[DFT (r2SCAN)] ErMn2Ge2 (I4/mmm, no. 139): density = 7.91 g/cm^3, energy relative to the most stable decomposition products = -39 meV per atom, DOS(E_F) = 0.51 per eV per atom
[DFT (r2SCAN)] Ni3(O2)4 (R-3, no. 148): ΔH_f = -0.56 eV per atom
[HSE06 fit to orders] MgFeCrO4 (Imma, no. 74), transition: Curie: θ_CW (HSE06, fit to magnetic configurations) = -122 K
[r²SCAN+rVV10] LaCd3As3 (Ama2): mean atomic volume = 25.9 Å^3/atom
[r²SCAN+U+rVV10] Cu6MoO8 (R-3, no. 148): ΔH_f = -0.98 eV per atom
[DFT (r2SCAN)] YbAs (Fm-3m, no. 225): net magnetization = 0.00 μ_B/atom
[DFT (r2SCAN)] CuSCN (P63mc): net magnetization = 0.00 μ_B/atom
[hybrid DFT (HSE06)] Al2BiAs (I-42d, no. 122): calculated minimum direct band gap = 1.40 eV
[DFT (r2SCAN)] NiSn2 (Fm-3m, no. 225), (331)-oriented surface, non-spin-polarized: surface energy γ = 0.74 J/m²
[hybrid DFT (HSE06)] Li3CuV4O12 (C2, no. 5): calculated band gap E_g = 1.94 eV
[r²SCAN+rVV10] stannite Cu2HgSiTe4 (I-42m, no. 121), (103)-oriented surface: surface energy γ = 0.53 J/m²
[the RPA on formation and cohesion (on r²SCAN's orbitals)] Sb2TeI (R-3m): E_coh (RPA) = 2.37 eV per atom, compound formation energy from RPA total energies = -0.149 eV per atom
[DFT (r2SCAN)] Ca2InN (Cmcm, no. 63): shear modulus G = 33 GPa, E-modulus = 81 GPa
[DFT (r2SCAN)] NbFeAl (Amm2, no. 38): density = 6.70 g/cm^3, energy relative to the most stable decomposition products = 3 meV per atom, atomization energy per atom = 5.20 eV per atom, DOS(E_F) = 0.57 per eV per atom
[r²SCAN+U] CoOF (P21, no. 4): largest atomic magnetic moment = 2.86 μB, μ_0M = 0.00 T
[the RPA on a second structure type (on r²SCAN's orbitals)] chalcopyrite MgSnP2: E_rel (α-NaFeO2 type, RPA) = 187 meV per atom, abs(E_RPA − E_RPA(α-NaFeO2-type)) = 187 meV per atom